Relaxed structures from a DFT study of P substituting for Si at the coincidence interface of Si-terminated CoSi2(111) with bcc Ta(110)

They can include metastable forms and reference structures, such as a clean host or a free molecule. Learned potentials proposed many of the starting structures, and made any amorphous part.

A periodic cell (Co40PSi79Ta64), relaxed in r2SCAN with the first 46 atoms held:
184
Lattice="-7.5171 6.51 0 -11.2757 -6.51 0 -0.9638 0.3663 21.6601" pbc="T T T"
Co -14.222 -3.535 0.444
Co -8.584 -0.28 0.444
Si -12.315 -4.67 0.644
Si -6.677 -1.415 0.644
Si -8.768 -4.629 0.677
Si -3.13 -1.374 0.677
Si -12.531 1.862 0.696
Si -6.893 5.117 0.696
Si -10.67 -1.389 0.8
Si -14.338 -1.29 0.833
Si -5.032 1.866 0.8
Si -8.7 1.965 0.833
Ta -9.664 -2.753 18.799
Ta -4.026 0.502 18.799
Ta -12.078 1.443 18.819
Ta -6.44 4.698 18.819
Ta -12.563 -4.245 18.931
Ta -6.924 -0.99 18.931
Ta -17.401 0.978 18.903
Ta -14.606 2.638 18.903
Ta -11.763 4.233 18.903
Ta -8.968 5.893 18.903
Ta -15.198 -3.142 18.991
Ta -12.2 -1.425 18.959
Ta -14.822 -0.315 18.952
Ta -9.559 0.113 18.991
Ta -6.562 1.83 18.959
Ta -9.183 2.94 18.952
Si -11.538 -5.493 20.914
Si -13.61 -2.161 20.919
Si -5.9 -2.238 20.914
Si -7.972 1.094 20.919
Si -15.421 1.192 20.938
Si -9.783 4.447 20.938
Si -9.727 -1.806 21.067
Si -11.273 0.977 21.098
Si -4.089 1.449 21.067
Si -5.635 4.232 21.098
Co -11.519 -3.186 21.329
Co -5.881 0.069 21.329
Co -7.893 -3.146 21.434
Co -13.409 0.112 21.387
Co -2.255 0.109 21.434
Co -7.771 3.367 21.387
Co -17.198 -0.037 21.517
Co -11.56 3.218 21.517
Si -10.673 -3.49 2.184
Si -6.95 -3.495 2.171
Si -16.327 -0.26 2.224
Si -12.577 -0.228 2.232
Si -5.034 -0.234 2.184
Si -1.313 -0.24 2.171
Si -10.692 2.997 2.225
Si -6.94 3.026 2.233
Si -14.588 -3.433 2.571
Si -8.954 -0.179 2.57
Co -8.831 -4.578 2.946
Co -12.617 -4.518 2.871
Co -6.979 -1.26 2.866
Co -3.195 -1.321 2.951
Co -12.609 1.936 2.961
Co -6.971 5.19 2.959
Co -10.787 -1.352 3.07
Co -14.463 -1.263 3.12
Co -5.145 1.905 3.068
Co -8.831 1.993 3.116
Si -10.732 -5.658 3.709
Si -5.096 -2.401 3.713
Si -8.828 -2.419 3.76
Si -3.194 0.836 3.769
Si -14.473 0.894 3.826
Si -8.838 4.149 3.825
Si -12.619 -2.39 3.905
Si -10.77 0.891 3.858
Si -6.981 0.869 3.889
Si -5.13 4.147 3.855
Si -12.612 -4.57 5.221
Si -6.969 -1.304 5.219
Si -8.818 -4.588 5.256
Si -3.188 -1.331 5.267
Si -12.629 1.924 5.295
Si -6.991 5.174 5.287
Si -14.488 -1.292 5.405
Si -10.762 -1.285 5.354
Si -8.864 1.964 5.399
Si -5.121 1.971 5.353
Co -10.76 -5.689 5.994
Co -8.802 -2.351 6.044
Co -5.122 -2.428 6.001
Co -3.174 0.901 6.062
Co -6.981 0.832 6.227
Co -14.493 0.88 6.157
Co -10.757 0.874 6.166
Co -8.854 4.131 6.155
Co -5.114 4.139 6.16
Co -12.613 -2.442 6.256
Si -10.636 -3.521 6.549
Si -5.02 -0.266 6.587
Si -14.557 -3.47 6.933
Si -7.005 -3.465 6.889
Si -16.411 -0.174 6.886
Si -12.637 -0.205 6.947
Si -8.913 -0.213 6.92
Si -1.365 -0.217 6.881
Si -6.992 3.049 6.936
Si -10.776 3.069 6.883
Si -10.877 -5.664 8.283
Si -5.238 -2.382 8.287
Si -8.914 -2.312 8.313
Si -3.244 0.934 8.323
Si -10.814 0.922 8.437
Si -7.273 0.944 8.444
Si -14.566 0.952 8.422
Si -8.912 4.193 8.417
Si -5.169 4.218 8.412
Si -12.916 -2.296 8.479
Co -11.002 -3.419 8.677
Co -5.32 -0.125 8.745
Co -10.851 3.203 9.242
Co -12.657 -0.195 9.341
Co -16.501 -0.038 9.262
Co -6.966 3.032 9.337
Co -14.698 -3.435 9.446
Co -7.13 -3.438 9.384
Co -9.022 -0.153 9.445
Co -1.474 -0.202 9.391
Si -9.272 -4.306 9.68
Si -10.819 -1.527 9.712
Si -3.592 -1.08 9.677
P -5.179 1.738 9.728
Si -12.635 1.985 9.834
Si -6.985 5.213 9.843
Si -12.574 -4.433 9.858
Si -6.933 -1.172 9.857
Si -14.648 -1.103 9.864
Si -8.988 2.154 9.86
Ta -10.98 -3.449 11.789
Ta -13.613 -2.346 11.844
Ta -8.344 -1.913 11.817
Ta -5.333 -0.186 11.764
Ta -18.855 0.226 11.822
Ta -2.659 1.346 11.847
Ta -13.235 3.498 11.823
Ta -16.285 -1.068 11.881
Ta -13.452 0.539 11.871
Ta -7.995 0.896 11.856
Ta -10.654 2.206 11.871
Ta -5.227 2.651 11.924
Ta -7.809 3.78 11.881
Ta -10.879 -0.576 11.977
Ta -15.972 1.738 11.953
Ta -10.333 4.996 11.966
Ta -12.489 -4.309 14.196
Ta -15.063 -3.092 14.246
Ta -9.677 -2.681 14.213
Ta -12.277 -1.47 14.237
Ta -6.856 -1.052 14.186
Ta -14.853 -0.253 14.245
Ta -4.037 0.572 14.211
Ta -17.435 0.967 14.213
Ta -12.033 1.378 14.238
Ta -6.632 1.784 14.226
Ta -14.602 2.621 14.227
Ta -9.216 3.001 14.245
Ta -11.802 4.227 14.216
Ta -6.392 4.626 14.237
Ta -8.957 5.875 14.23
Ta -9.428 0.166 14.254
Ta -11.111 -3.501 16.525
Ta -8.261 -1.865 16.54
Ta -5.473 -0.245 16.522
Ta -18.835 0.171 16.535
Ta -13.451 0.556 16.548
Ta -2.623 1.39 16.541
Ta -16.02 1.798 16.536
Ta -13.199 3.428 16.53
Ta -7.812 3.809 16.547
Ta -10.382 5.054 16.538
Ta -13.68 -2.281 16.587
Ta -16.25 -1.054 16.559
Ta -10.859 -0.653 16.565
Ta -8.04 0.974 16.585
Ta -10.613 2.204 16.563
Ta -5.22 2.6 16.561

A periodic cell (Co40PSi79Ta64), relaxed in r2SCAN with the first 46 atoms held:
184
Lattice="-7.5171 6.51 0 -11.2757 -6.51 0 -0.9638 0.3663 21.6601" pbc="T T T"
Co -14.222 -3.535 0.444
Co -8.584 -0.28 0.444
Si -12.315 -4.67 0.644
Si -6.677 -1.415 0.644
Si -8.768 -4.629 0.677
Si -3.13 -1.374 0.677
Si -12.531 1.862 0.696
Si -6.893 5.117 0.696
Si -10.67 -1.389 0.8
Si -14.338 -1.29 0.833
Si -5.032 1.866 0.8
Si -8.7 1.965 0.833
Ta -9.664 -2.753 18.799
Ta -4.026 0.502 18.799
Ta -12.078 1.443 18.819
Ta -6.44 4.698 18.819
Ta -12.563 -4.245 18.931
Ta -6.924 -0.99 18.931
Ta -17.401 0.978 18.903
Ta -14.606 2.638 18.903
Ta -11.763 4.233 18.903
Ta -8.968 5.893 18.903
Ta -15.198 -3.142 18.991
Ta -12.2 -1.425 18.959
Ta -14.822 -0.315 18.952
Ta -9.559 0.113 18.991
Ta -6.562 1.83 18.959
Ta -9.183 2.94 18.952
Si -11.538 -5.493 20.914
Si -13.61 -2.161 20.919
Si -5.9 -2.238 20.914
Si -7.972 1.094 20.919
Si -15.421 1.192 20.938
Si -9.783 4.447 20.938
Si -9.727 -1.806 21.067
Si -11.273 0.977 21.098
Si -4.089 1.449 21.067
Si -5.635 4.232 21.098
Co -11.519 -3.186 21.329
Co -5.881 0.069 21.329
Co -7.893 -3.146 21.434
Co -13.409 0.112 21.387
Co -2.255 0.109 21.434
Co -7.771 3.367 21.387
Co -17.198 -0.037 21.517
Co -11.56 3.218 21.517
Si -10.678 -3.488 2.188
Si -6.956 -3.496 2.171
Si -16.33 -0.259 2.225
Si -12.579 -0.222 2.233
Si -5.041 -0.23 2.186
Si -1.319 -0.238 2.174
Si -10.708 3.008 2.22
Si -6.944 3.031 2.235
Si -14.583 -3.424 2.571
Si -8.958 -0.172 2.567
Co -8.837 -4.579 2.948
Co -12.621 -4.519 2.875
Co -6.985 -1.264 2.858
Co -3.206 -1.314 2.956
Co -12.615 1.944 2.967
Co -6.974 5.195 2.961
Co -14.463 -1.255 3.12
Co -10.789 -1.347 3.07
Co -5.137 1.913 3.062
Co -8.849 2.009 3.095
Si -10.738 -5.656 3.718
Si -5.107 -2.391 3.727
Si -8.831 -2.417 3.759
Si -3.203 0.84 3.78
Si -14.477 0.898 3.831
Si -6.989 0.875 3.833
Si -8.851 4.161 3.823
Si -12.619 -2.389 3.904
Si -10.775 0.898 3.858
Si -5.131 4.151 3.855
Si -12.627 -4.572 5.232
Si -6.979 -1.282 5.216
Si -8.826 -4.591 5.258
Si -3.224 -1.307 5.283
Si -12.638 1.94 5.3
Si -6.994 5.178 5.29
Si -14.492 -1.29 5.406
Si -10.762 -1.275 5.358
Si -8.901 1.992 5.374
Si -5.137 1.973 5.352
Co -10.771 -5.686 6.007
Co -8.805 -2.351 6.039
Co -5.139 -2.408 6.027
Co -7.04 0.871 6.112
Co -3.2 0.904 6.083
Co -8.872 4.151 6.144
Co -12.615 -2.438 6.246
Co -14.497 0.881 6.161
Co -10.767 0.887 6.169
Co -5.116 4.142 6.16
Si -10.64 -3.513 6.55
Si -5.104 -0.216 6.653
Si -14.556 -3.46 6.94
Si -7.016 -3.468 6.89
Si -16.415 -0.181 6.894
Si -12.635 -0.203 6.946
Si -8.898 -0.2 6.911
Si -1.38 -0.21 6.889
Si -7.001 3.043 6.908
Si -10.778 3.08 6.889
Si -10.871 -5.677 8.294
Si -5.243 -2.441 8.305
Si -8.894 -2.323 8.307
Si -3.249 0.94 8.347
Si -14.554 0.942 8.424
Si -10.783 0.921 8.436
Si -7.129 0.893 8.368
Si -8.871 4.165 8.391
Si -5.154 4.175 8.427
Si -12.885 -2.291 8.474
Co -10.981 -3.43 8.683
Co -5.209 -0.25 8.842
Co -12.626 -0.188 9.338
Co -16.49 -0.053 9.267
Co -6.98 3.029 9.296
Co -10.819 3.224 9.262
Co -7.119 -3.463 9.405
Co -8.968 -0.168 9.403
Co -1.48 -0.225 9.396
Co -14.646 -3.41 9.456
Si -9.259 -4.319 9.685
Si -10.785 -1.525 9.7
P -3.501 -1.111 9.703
Si -5.165 1.721 9.717
Si -12.603 1.984 9.844
Si -8.962 2.115 9.836
Si -6.976 5.2 9.836
Si -12.556 -4.444 9.858
Si -6.916 -1.184 9.864
Si -14.622 -1.098 9.861
Ta -10.969 -3.451 11.787
Ta -8.334 -1.923 11.816
Ta -5.297 -0.21 11.773
Ta -18.843 0.22 11.819
Ta -7.949 0.888 11.84
Ta -13.241 3.469 11.844
Ta -13.599 -2.34 11.85
Ta -16.274 -1.078 11.874
Ta -13.432 0.539 11.874
Ta -2.656 1.368 11.853
Ta -10.631 2.199 11.874
Ta -7.794 3.763 11.868
Ta -10.306 4.994 11.929
Ta -10.858 -0.578 11.968
Ta -15.966 1.72 11.96
Ta -5.21 2.651 11.987
Ta -12.479 -4.312 14.198
Ta -9.67 -2.685 14.214
Ta -12.264 -1.469 14.237
Ta -6.846 -1.064 14.191
Ta -14.844 -0.256 14.248
Ta -9.414 0.162 14.248
Ta -4.021 0.565 14.219
Ta -17.43 0.961 14.216
Ta -12.02 1.374 14.239
Ta -6.623 1.772 14.235
Ta -14.595 2.614 14.233
Ta -9.204 2.994 14.239
Ta -11.787 4.22 14.216
Ta -6.384 4.618 14.236
Ta -8.944 5.866 14.231
Ta -15.048 -3.095 14.258
Ta -11.106 -3.503 16.526
Ta -8.257 -1.868 16.541
Ta -5.466 -0.253 16.524
Ta -18.828 0.166 16.532
Ta -13.446 0.553 16.549
Ta -2.616 1.387 16.544
Ta -16.016 1.795 16.538
Ta -13.193 3.423 16.533
Ta -7.808 3.806 16.546
Ta -10.377 5.051 16.536
Ta -13.675 -2.281 16.59
Ta -16.246 -1.056 16.561
Ta -10.853 -0.653 16.563
Ta -8.033 0.967 16.587
Ta -10.606 2.203 16.559
Ta -5.217 2.597 16.567

A periodic cell (Co40PSi79Ta64), relaxed in r2SCAN with the first 46 atoms held:
184
Lattice="-7.5171 6.51 0 -11.2757 -6.51 0 -0.9638 0.3663 21.6601" pbc="T T T"
Co -14.222 -3.535 0.444
Co -8.584 -0.28 0.444
Si -12.315 -4.67 0.644
Si -6.677 -1.415 0.644
Si -8.768 -4.629 0.677
Si -3.13 -1.374 0.677
Si -12.531 1.862 0.696
Si -6.893 5.117 0.696
Si -10.67 -1.389 0.8
Si -14.338 -1.29 0.833
Si -5.032 1.866 0.8
Si -8.7 1.965 0.833
Ta -9.664 -2.753 18.799
Ta -4.026 0.502 18.799
Ta -12.078 1.443 18.819
Ta -6.44 4.698 18.819
Ta -12.563 -4.245 18.931
Ta -6.924 -0.99 18.931
Ta -17.401 0.978 18.903
Ta -14.606 2.638 18.903
Ta -11.763 4.233 18.903
Ta -8.968 5.893 18.903
Ta -15.198 -3.142 18.991
Ta -12.2 -1.425 18.959
Ta -14.822 -0.315 18.952
Ta -9.559 0.113 18.991
Ta -6.562 1.83 18.959
Ta -9.183 2.94 18.952
Si -11.538 -5.493 20.914
Si -13.61 -2.161 20.919
Si -5.9 -2.238 20.914
Si -7.972 1.094 20.919
Si -15.421 1.192 20.938
Si -9.783 4.447 20.938
Si -9.727 -1.806 21.067
Si -11.273 0.977 21.098
Si -4.089 1.449 21.067
Si -5.635 4.232 21.098
Co -11.519 -3.186 21.329
Co -5.881 0.069 21.329
Co -7.893 -3.146 21.434
Co -13.409 0.112 21.387
Co -2.255 0.109 21.434
Co -7.771 3.367 21.387
Co -17.198 -0.037 21.517
Co -11.56 3.218 21.517
Si -10.671 -3.488 2.183
Si -6.949 -3.493 2.171
Si -16.326 -0.259 2.223
Si -12.577 -0.228 2.232
Si -5.034 -0.235 2.182
Si -1.314 -0.24 2.169
Si -10.691 2.994 2.225
Si -6.939 3.024 2.231
Si -14.591 -3.433 2.57
Si -8.953 -0.18 2.571
Co -8.829 -4.575 2.945
Co -12.618 -4.514 2.864
Co -6.978 -1.258 2.869
Co -3.195 -1.322 2.946
Co -12.61 1.935 2.964
Co -6.971 5.189 2.954
Co -10.785 -1.35 3.07
Co -14.464 -1.262 3.12
Co -5.146 1.903 3.07
Co -8.827 1.989 3.12
Si -10.732 -5.658 3.696
Si -5.096 -2.402 3.712
Si -8.827 -2.417 3.764
Si -3.19 0.836 3.764
Si -14.475 0.893 3.831
Si -8.836 4.148 3.817
Si -12.617 -2.386 3.9
Si -10.769 0.891 3.862
Si -6.979 0.869 3.905
Si -5.13 4.146 3.854
Si -12.605 -4.564 5.21
Si -6.969 -1.304 5.22
Si -8.816 -4.583 5.253
Si -3.184 -1.335 5.254
Si -12.636 1.918 5.298
Si -6.99 5.172 5.281
Si -14.489 -1.294 5.405
Si -10.756 -1.278 5.356
Si -8.855 1.957 5.405
Si -5.113 1.97 5.353
Co -10.754 -5.689 5.973
Co -5.124 -2.432 5.999
Co -8.8 -2.345 6.052
Co -3.157 0.902 6.054
Co -8.858 4.13 6.143
Co -12.605 -2.434 6.248
Co -14.505 0.876 6.168
Co -10.756 0.879 6.172
Co -5.112 4.13 6.159
Co -6.968 0.828 6.258
Si -10.636 -3.524 6.543
Si -4.997 -0.264 6.556
Si -14.544 -3.466 6.926
Si -7.01 -3.469 6.891
Si -16.424 -0.19 6.887
Si -12.639 -0.2 6.948
Si -8.909 -0.203 6.939
Si -1.359 -0.217 6.873
Si -10.78 3.071 6.888
Si -6.997 3.063 6.942
Si -10.88 -5.633 8.241
Si -5.247 -2.401 8.288
Si -8.91 -2.302 8.323
Si -3.263 0.946 8.323
Si -14.6 0.946 8.434
Si -10.819 0.931 8.444
Si -8.951 4.2 8.389
Si -5.158 4.172 8.414
Si -12.904 -2.28 8.471
Si -7.258 0.997 8.481
Co -10.99 -3.406 8.672
Co -5.353 -0.153 8.688
Co -12.668 -0.184 9.342
Co -16.563 -0.089 9.267
Co -7.013 3.13 9.343
Co -10.866 3.218 9.258
Co -14.658 -3.406 9.445
Co -7.144 -3.447 9.393
Co -1.45 -0.212 9.383
Co -9.021 -0.127 9.454
Si -9.274 -4.322 9.674
Si -10.819 -1.513 9.711
Si -3.622 -1.049 9.684
Si -5.185 1.744 9.714
Si -12.563 -4.43 9.849
Si -12.644 1.988 9.837
Si -6.936 -1.169 9.857
Si -14.66 -1.095 9.861
Si -8.998 2.179 9.869
P -7.012 5.236 9.911
Ta -10.984 -3.448 11.784
Ta -13.618 -2.338 11.842
Ta -8.347 -1.905 11.819
Ta -5.342 -0.189 11.784
Ta -18.874 0.23 11.821
Ta -2.691 1.346 11.817
Ta -13.237 3.495 11.824
Ta -16.282 -1.06 11.883
Ta -13.457 0.543 11.875
Ta -7.981 0.909 11.851
Ta -10.655 2.199 11.874
Ta -7.808 3.786 11.879
Ta -10.884 -0.574 11.979
Ta -15.982 1.737 11.953
Ta -5.226 2.669 11.987
Ta -10.342 4.984 11.961
Ta -12.495 -4.31 14.188
Ta -9.682 -2.68 14.212
Ta -12.278 -1.47 14.236
Ta -6.86 -1.052 14.191
Ta -14.856 -0.251 14.247
Ta -4.039 0.574 14.211
Ta -17.441 0.972 14.216
Ta -12.036 1.378 14.241
Ta -6.639 1.785 14.238
Ta -14.606 2.622 14.226
Ta -9.219 3.003 14.25
Ta -11.805 4.227 14.217
Ta -6.396 4.631 14.242
Ta -8.964 5.874 14.229
Ta -15.061 -3.088 14.254
Ta -9.43 0.167 14.255
Ta -11.112 -3.501 16.524
Ta -8.263 -1.864 16.541
Ta -5.475 -0.246 16.526
Ta -18.837 0.171 16.532
Ta -13.453 0.556 16.549
Ta -2.623 1.39 16.541
Ta -16.023 1.8 16.536
Ta -13.201 3.427 16.531
Ta -10.384 5.056 16.536
Ta -13.68 -2.281 16.588
Ta -16.252 -1.05 16.562
Ta -10.862 -0.653 16.565
Ta -8.043 0.974 16.588
Ta -10.615 2.205 16.562
Ta -5.222 2.601 16.566
Ta -7.815 3.81 16.55

A periodic cell (Co40PSi79Ta64), relaxed in r2SCAN with the first 46 atoms held:
184
Lattice="-7.5171 6.51 0 -11.2757 -6.51 0 -0.9638 0.3663 21.6601" pbc="T T T"
Co -14.222 -3.535 0.444
Co -8.584 -0.28 0.444
Si -12.315 -4.67 0.644
Si -6.677 -1.415 0.644
Si -8.768 -4.629 0.677
Si -3.13 -1.374 0.677
Si -12.531 1.862 0.696
Si -6.893 5.117 0.696
Si -10.67 -1.389 0.8
Si -14.338 -1.29 0.833
Si -5.032 1.866 0.8
Si -8.7 1.965 0.833
Ta -9.664 -2.753 18.799
Ta -4.026 0.502 18.799
Ta -12.078 1.443 18.819
Ta -6.44 4.698 18.819
Ta -12.563 -4.245 18.931
Ta -6.924 -0.99 18.931
Ta -17.401 0.978 18.903
Ta -14.606 2.638 18.903
Ta -11.763 4.233 18.903
Ta -8.968 5.893 18.903
Ta -15.198 -3.142 18.991
Ta -12.2 -1.425 18.959
Ta -14.822 -0.315 18.952
Ta -9.559 0.113 18.991
Ta -6.562 1.83 18.959
Ta -9.183 2.94 18.952
Si -11.538 -5.493 20.914
Si -13.61 -2.161 20.919
Si -5.9 -2.238 20.914
Si -7.972 1.094 20.919
Si -15.421 1.192 20.938
Si -9.783 4.447 20.938
Si -9.727 -1.806 21.067
Si -11.273 0.977 21.098
Si -4.089 1.449 21.067
Si -5.635 4.232 21.098
Co -11.519 -3.186 21.329
Co -5.881 0.069 21.329
Co -7.893 -3.146 21.434
Co -13.409 0.112 21.387
Co -2.255 0.109 21.434
Co -7.771 3.367 21.387
Co -17.198 -0.037 21.517
Co -11.56 3.218 21.517
Si -10.675 -3.491 2.185
Si -6.953 -3.497 2.17
Si -16.329 -0.259 2.226
Si -12.579 -0.226 2.234
Si -5.039 -0.231 2.186
Si -1.317 -0.239 2.174
Si -10.706 3.006 2.219
Si -6.942 3.03 2.233
Si -14.582 -3.424 2.571
Si -8.954 -0.177 2.568
Co -8.834 -4.578 2.949
Co -12.618 -4.519 2.872
Co -6.981 -1.268 2.86
Co -3.204 -1.317 2.954
Co -12.614 1.94 2.965
Co -6.972 5.193 2.961
Co -10.786 -1.352 3.068
Co -14.464 -1.257 3.124
Co -5.136 1.913 3.059
Co -8.846 2.006 3.094
Si -10.735 -5.657 3.713
Si -5.102 -2.397 3.726
Si -8.828 -2.418 3.765
Si -3.198 0.839 3.774
Si -14.477 0.896 3.832
Si -6.985 0.871 3.831
Si -8.848 4.157 3.821
Si -12.618 -2.39 3.903
Si -10.773 0.893 3.85
Si -5.131 4.148 3.861
Si -12.618 -4.573 5.226
Si -6.969 -1.294 5.214
Si -8.818 -4.588 5.262
Si -3.214 -1.312 5.278
Si -12.636 1.931 5.296
Si -5.13 1.972 5.347
Si -6.993 5.176 5.292
Si -14.497 -1.298 5.411
Si -10.759 -1.287 5.353
Si -8.895 1.986 5.369
Co -10.76 -5.687 5.999
Co -5.125 -2.421 6.028
Co -8.797 -2.349 6.051
Co -7.027 0.862 6.111
Co -3.188 0.907 6.071
Co -8.871 4.147 6.145
Co -12.612 -2.444 6.247
Co -14.496 0.878 6.163
Co -10.765 0.872 6.154
Co -5.122 4.131 6.173
Si -10.636 -3.518 6.552
Si -5.078 -0.224 6.62
Si -14.556 -3.47 6.947
Si -7.001 -3.468 6.899
Si -16.413 -0.188 6.897
Si -12.639 -0.212 6.942
Si -8.897 -0.197 6.906
Si -1.37 -0.205 6.884
Si -7.013 3.04 6.915
Si -10.767 3.061 6.882
Si -10.86 -5.668 8.286
Si -5.196 -2.446 8.317
Si -8.88 -2.312 8.319
Si -7.141 0.897 8.349
Si -3.252 0.917 8.346
Si -14.556 0.939 8.428
Si -10.803 0.887 8.406
Si -8.906 4.198 8.394
Si -5.175 4.153 8.442
Si -12.888 -2.301 8.474
Co -10.968 -3.417 8.685
Co -5.249 -0.239 8.792
Co -12.634 -0.202 9.339
Co -16.49 -0.06 9.269
Co -7.049 3.011 9.313
Co -10.766 3.128 9.255
Co -7.105 -3.46 9.406
Co -1.439 -0.209 9.396
Co -8.973 -0.116 9.418
Co -14.656 -3.42 9.451
Si -9.248 -4.321 9.68
Si -10.776 -1.514 9.707
Si -3.516 -1.132 9.697
Si -5.177 1.71 9.714
Si -12.6 1.971 9.846
Si -6.971 5.193 9.839
Si -12.551 -4.436 9.854
Si -6.912 -1.176 9.863
Si -14.627 -1.11 9.861
P -8.96 2.105 9.906
Ta -10.965 -3.448 11.785
Ta -13.6 -2.348 11.845
Ta -8.33 -1.906 11.816
Ta -5.314 -0.2 11.793
Ta -18.843 0.224 11.816
Ta -7.966 0.903 11.849
Ta -2.679 1.344 11.827
Ta -13.23 3.485 11.838
Ta -16.272 -1.071 11.879
Ta -13.441 0.542 11.874
Ta -10.635 2.214 11.866
Ta -7.791 3.786 11.878
Ta -10.871 -0.572 11.974
Ta -15.966 1.728 11.959
Ta -5.223 2.658 11.98
Ta -10.303 5 12.004
Ta -12.483 -4.309 14.192
Ta -9.673 -2.681 14.212
Ta -12.269 -1.469 14.236
Ta -6.853 -1.056 14.194
Ta -14.846 -0.252 14.247
Ta -4.026 0.571 14.22
Ta -17.43 0.969 14.214
Ta -12.025 1.377 14.241
Ta -6.624 1.779 14.243
Ta -14.598 2.619 14.231
Ta -9.206 3.001 14.248
Ta -11.798 4.223 14.229
Ta -6.382 4.626 14.241
Ta -8.944 5.878 14.243
Ta -15.051 -3.092 14.255
Ta -9.421 0.166 14.251
Ta -11.108 -3.5 16.526
Ta -8.259 -1.867 16.542
Ta -5.471 -0.249 16.528
Ta -18.83 0.172 16.535
Ta -13.448 0.555 16.549
Ta -2.618 1.391 16.546
Ta -16.018 1.799 16.538
Ta -13.196 3.424 16.536
Ta -7.807 3.807 16.55
Ta -10.379 5.053 16.543
Ta -13.675 -2.279 16.59
Ta -16.246 -1.052 16.562
Ta -10.856 -0.653 16.564
Ta -8.039 0.972 16.586
Ta -10.609 2.204 16.563
Ta -5.217 2.599 16.566
